Calculated properties

formula & space group & system & functional & remark & result \\
\hline
surface formed when 1.6 O atoms per nm² are added to clean Ge(100) with p(2×2) dimer buckling & - & recoil ejection of O from the surface, O atom 0.10 Å below the topmost atom, with 2 O-Ge bonds to the surface, recoil along the outward surface normal, 1.28 nm² cell, 0 K & HSE06 on r2SCAN geometries & the same calculation in r2SCAN missed its lab check on differences between elements' cohesive energies & energy required to fully detach neutral O without re-optimisation of any atomic positions 5.95 eV \\
interstitial O near the interface of amorphous HfO2 on monolayer WSe2 & - & 0.1 Å into the monolayer WSe2 from interface 1, bonded to 1 Hf + 1 Se at charge 0, bonded to 3 Hf at charge -2 & HSE06+D3(BJ) & one site in one model; includes a wider rearrangement of the stack; the defect moves or rebonds away from this site; not converged with the cell's size; its depth differs with its charge; this method missed its lab check & spacing of the (q/q−1) and (q+1/q) charge transition levels, U_eff = ε(q/q−1) − ε(q+1/q), at q = -1 -1.98 eV \\
gaseous GeMeI & - & name: iodo(methyl)germanium & binary-encounter-Bethe (BEB) theory on G0W0 levels//ωB97X-D3(BJ) & not checked against measurements & total electron ionization cross section at 70 eV 12.9 Å²; total electron ionization cross section at 100 eV 11.8 Å²; total electron ionization cross section at 200 eV 8.57 Å²; total electron ionization cross section at 500 eV 4.70 Å²; total electron ionization cross section at 1000 eV 2.77 Å² \\
SiO$_2$(101) (α-cristobalite, 4.9 single silanols/nm²) & - & band of the rock of CH3 bonded to Si (the highest in wavenumber of 3 such; 3 modes per cell) at the reacting site before the step O-SiMe3* + SiH2Cl2 → O-SiH2Cl* + SiMe3Cl (earlier: SiMe3(NMe2) binds at O-H and loses NMe2 as HNMe2), 1.6 nm² surface cell & rev-vdW-DF2 & such values missed their lab check in r2SCAN+rVV10 & mean harmonic wavenumber weighted by IR intensity 841 cm^-1 \\
CeO2 & Fm-3m & fluorite-type structure, in shear on (001) along [100], other stresses relaxed & DFT (PBEsol) & - & true shear stress at a shear strain of 21% 11.9 GPa; true shear stress at a shear strain of 24.5% 13.6 GPa \\
dimerized Si(100)-(2×1) slab with one Si–OH and one Si–H bond per dimer (all Si–OH on the same side of the row) & - & band of the Si-H stretch of SiH bonded to three Si (one mode per cell) at the reacting site after the step O-H* + O-HfCl3* → (O)2HfCl2* + HCl (earlier: HfCl4 binds at O-H and loses Cl as HCl), 1.2 nm² surface cell & DFT (PBEsol) & not checked against measurements; the product may have lower forms & out-of-plane IR intensity per cell 8.7 km/mol \\
an adlayer of atomic O on Al-terminated D023-ZrAl3(110) & - & 1.47 nm² cell & rev-vdW-DF2 & not checked against measurements; the surface itself rearranges; at best metastable in rev-vdW-DF2; lies above a mixture of thinner and denser layers in rev-vdW-DF2 & E$_{form}$ per adsorbate (mean, 10.2 nm⁻², O$_2$(g) reference) -4.36 eV; E$_{form}$ per adsorbate (mean, 14.3 nm⁻², O$_2$(g) reference) -4.41 eV \\
GaN & - & Zn–Li defect pair ($\mathrm{Zn_{Ga}}$–$\mathrm{Li_{Ga}}$), total spin moment of 1 μB in the 0 charge state and 2 μB in the -1 charge state, with a metastable structure in the -1 charge state & DFT (r2SCAN) & the spin is unsure; from an extrapolated curve; such barriers missed their lab check, and real ones can be far lower & electron capture barrier from Marcus theory (initial charge state 0) 0.16 eV; Marcus barrier for hole capture in charge state -1 0.44 eV \\